According to DFT-PBEsol, Zn solute at the fcc Cu Σ5 (001) twist boundary (solute concentration per unit boundary area: 1.56 nm⁻²) (remark: the same calculation in r2SCAN missed its lab check) has a segregation energy from its most stable site in bulk Cu (negative if bound) (most stable site) of -0.13 eV.